We ran HSE on hexagonal AuCuGa$_2$O$_4$ (gold copper gallium oxide) (space group No. 187) and found that its computed E$_g$^dir is 2.884 eV.
When the (100) tetragonal CuIn$_2$AsS$_2$ surface (space group No. 119) (thickness t = 8.1 Å) is calculated with HSE, the computed E$_g$^dir is 0.718 eV.